Ag substituting for Al at the Σ5 (310)[001] symmetric tilt grain boundary in CsCl-type RuAl (3.55 solute atoms per nm²) was studied in r2SCAN, where its shortest Ag-Al distance equals 2.41 Å, its shortest Ag-Ru distance equals 2.73 Å, its shortest Ag-Ag distance equals 2.98 Å, its Bader charge of the Ag solute equals -0.50 e and its expansion normal to the boundary, relative to the clean one equals 0.05 Å.